DFT results

Within r2SCAN meta-GGA, Y3Fe4B4C3 [I4/mmm] is found to have a bulk modulus K of 123 GPa. Within r2SCAN meta-GGA, Ba6Pt2Se [R3] is found to have a bulk modulus K of 19 GPa. Rb2CeMnO4 [P2/m] was studied in r2SCAN+U, where its bulk modulus K equals 82 GPa. Mo2NCl7 [P-1] was studied in r2SCAN+U+rVV10, where its bulk modulus K equals 12 GPa.